First-principles data

When cubic Li11 Pd2 Pt3 in Pm-3m is calculated with r2SCAN, the ΔHf is -0.4 eV per atom.
When Ti2MnSi2 in P4/mbm is calculated with PBE, the ΔHf is -0.7 eV per atom.
When TlNbO4 in C2/c is calculated with r2SCAN, the ΔHf is -2.0 eV per atom.
We ran r2SCAN on tetragonal Cu1 Ge2 Th6 in I4/mcm and found that its ΔHf is -0.4 eV per atom.
We ran r2SCAN+rVV10 on tetragonal F2 O1 V1 in P4mm and found that its ΔHf is -3.0 eV per atom.
When cubic Hf1 Pt1 Sb1 in F-43m is calculated with r2SCAN, the ΔHf is -0.7 eV per atom.
We ran PBE on KCrO2 in R3m and found that its ΔHf is -1.7 eV per atom.
We ran r2SCAN+rVV10 on tetragonal As1 H1 Si1 in I-4 and found that its ΔHf is 0.0 eV per atom.
We ran r2SCAN+rVV10 on orthorhombic Co1 P1 Ru1 in Pnma and found that its ΔHf is -0.5 eV per atom.
When orthorhombic Co3 Mg5 Ni2 O9 in Pmm2 is calculated with r2SCAN, the ΔHf is -2.0 eV per atom.
When orthorhombic Ba2 Mn1 S3 in Pnma is calculated with r2SCAN+rVV10, the ΔHf is -2.0 eV per atom.
When KCu2TaS4 in Ama2 is calculated with PBE, the ΔHf is -0.9 eV per atom.